cubic double perovskite MgSr2TeO6 (Fm-3m) by MACE-MPA-0 (machine-learned potential) → formation energy -2.47 eV/atom
Sb₂Te₃ (antimony(III) telluride) (Pnma) by BLYP+D3(BJ) (remark: doubtful: it includes the strain energy of another functional's geometry) → formation energy -0.07 eV/atom [expt.: Sb2Te3 (rhombohedral, R-3m): formation enthalpy = -56.5 kJ/mol (298 K)]
ordered W₀.₅Mo₀.₅Si₂ (P2) by LDA (remark: doubtful: it includes the strain energy of another functional's geometry) → formation energy -0.46 eV/atom
SnGe₂N₄ (R3m) by PET-OMAD-S (machine-learned potential) → formation energy -0.03 eV/atom